IrZnGa2 [P42/mnm] | DFT (PBE) | calculated bandgap 0.00 eV
Zn₄SbPI₂ [I4̄] | HSEsol | calculated bandgap 2.26 eV